Simulation summary

According to DFT (PBE), Sc4InN5 (C2/m) has a lattice constant a of 10.66 Å, a cell length b of 3.230 Å, a unit-cell edge length c of 7.884 Å, a ρ_calc of 5.115 g/cm³, a mean distance to the closest neighbouring atom of 2.233 Å and an average distance between In and its 6 nearest neighbours of 2.338 Å. At the DFT (r2SCAN) level, Al2InSb3 (I-4m2) shows a lattice constant a of 4.463 Å, a unit-cell edge length c of 18.87 Å, a ρ_calc of 4.719 g/cm³, a mean distance to the closest neighbouring atom of 2.708 Å and a shortest nearest-neighbor distance of 2.685 Å. According to DFT (PBE), CoF4Mn (Cmm2) has a lattice constant a of 6.831 Å, a cell length b of 6.836 Å and a unit-cell edge length c of 3.275 Å. According to DFT (PBEsol), Hf substituting for Y in YNbO4 (P21) (1 in 4) has a lattice constant a of 5.134 Å, a cell length b of 5.191 Å, a unit-cell edge length c of 5.245 Å, an average distance from the dopant site to its 7 nearest neighbors of 2.156 Å and a per-atom volume change ΔV/V_0 of -2.095 %.